DFT results

* 180° ferroelectric domain wall parallel to (100) in the polar orthorhombic (Pca2_1) phase of HfO2, keeping the tetragonal pattern, polar layers in register, biaxial ε = -3% transverse to the polar axis: HSE06 on r²SCAN+rVV10 geometries (remark: not checked against measurements) wall energy 292.5 mJ/m², barrier for the whole wall to move one step (with oxygen staying in its cation tetrahedron) 75.6 mJ/m²
* 180° ferroelectric domain wall parallel to (010) in the polar orthorhombic (Pca2_1) phase of Hf0.5Zr0.5O2, with the tetragonal pattern kept and the polar layers shifted by half a cell, cations ordered in planes that alternate along c, at +1% biaxial strain across the polar axis: LDA on r²SCAN+rVV10 geometries (remark: not checked against measurements) wall energy 333 mJ/m², barrier for the whole wall to move one step (with oxygen staying in its cation tetrahedron) 97.0 mJ/m²
* 180° ferroelectric domain wall parallel to (100) in the polar orthorhombic (Pca2_1) phase of ZrO2, keeping the tetragonal pattern, polar layers in register, biaxial ε = -3% transverse to the polar axis: LDA on r²SCAN+rVV10 geometries (remark: not checked against measurements) wall energy 233.3 mJ/m², barrier for the whole wall to move one step (with oxygen staying in its cation tetrahedron) 44.6 mJ/m²